[r²SCAN+rVV10] AgPSe4Tl2 (space group I-4, tetragonal): V/N = 28 A^3/atom